Calculated properties

| Compound | Space group | Case | Functional | Result |
|---|---|---|---|---|
| ThBrCl | P21/m | I incorporated on the Br sublattice (I_Br), 1 out of 8 | HSE06+D3(BJ) | substitution energy 0.50 eV |
| MgInBr3 | Pnma | (010) facet, t_film = 7.8 Å | HSEsol | ionization energy 6.83 eV |